alpha-quartz SiO2 (space group P3221), N on O's site next to interstitial Li, in its lowest form at each charge by DFT (r2SCAN) (remark: the supercell may bias an open shell's anisotropy; not checked against measurements) => slope of defect formation energy vs. (001) biaxial tensile strain, charge state +1, Fermi level at VBM -37 meV/%, lowest slope of formation energy vs. tensile strain among defect orientations, uniaxial stress along [100], charge +1, Fermi level at the valence band maximum -28 meV/%, max. dE_f/dε over orientations (uniaxial stress ∥ [100], tensile ε > 0, q = +1, EF = E_VBM) -7 meV/%
alpha-Al2O3 (space group R-3c), nearest-neighbor Y_{Al}–Y_{Al} pair, lowest formation energy configuration for each q by DFT (r2SCAN) (remark: the supercell may bias an open shell's anisotropy; not checked against measurements) => slope of defect formation energy vs. (001) biaxial tensile strain, charge state +1, Fermi level at VBM -776 meV/%, lowest slope of formation energy vs. tensile strain among defect orientations, uniaxial stress along [100], charge +1, Fermi level at the valence band maximum -300 meV/%, max. dE_f/dε over orientations (uniaxial stress ∥ [100], tensile ε > 0, q = +1, EF = E_VBM) -257 meV/%
m-HfO2, nearest-neighbor Nb_{Hf}–F_{O} pair, lowest formation energy configuration for each q by DD-r2SCAN (remark: the supercell may bias an open shell's anisotropy; not checked against measurements) => slope of the defect formation energy versus biaxial strain in the (001) plane (tensile positive) for charge state 0 -14 meV/%, slope of defect formation energy vs. axial tensile strain, uniaxial stress in the [100] direction, q = 0 -30 meV/%
hafnon (HfSiO4), nearest-neighbor V_{Si}–Ti_{Hf} pair, lowest formation energy configuration for each q by DFT (r2SCAN) (remark: the supercell may bias an open shell's anisotropy; not checked against measurements) => slope of defect formation energy vs. (001) biaxial tensile strain, charge state -1, Fermi level at VBM 12 meV/%, lowest slope of formation energy vs. tensile strain among defect orientations, uniaxial stress along [100], charge -1, Fermi level at the valence band maximum -22 meV/%, max. dE_f/dε over orientations (uniaxial stress ∥ [100], tensile ε > 0, q = -1, EF = E_VBM) 34 meV/%
β-Ga2O3 (space group C2/m), nearest-neighbor Li_{i}–Ca_{Ga} pair, lowest formation energy configuration for each q by DD-r2SCAN (remark: the supercell may bias an open shell's anisotropy; not checked against measurements) => slope of defect formation energy vs. (001) biaxial tensile strain, charge state +1, Fermi level at VBM -422 meV/%, formation energy change per unit tensile strain under [100] uniaxial stress, q = +1, EF at the valence band maximum -170 meV/%
rutile SnO2 (space group P42/mnm), nearest-neighbor Zn_{Sn}–Al_{Sn} pair, lowest formation energy configuration for each q by hybrid DFT (HSE06) (remark: the supercell may bias an open shell's anisotropy; not checked against measurements) => slope of defect formation energy vs. (001) biaxial tensile strain, charge state -2, Fermi level at VBM 16 meV/%, formation energy change per unit tensile strain under [100] uniaxial stress, q = -2, EF at the valence band maximum 3 meV/%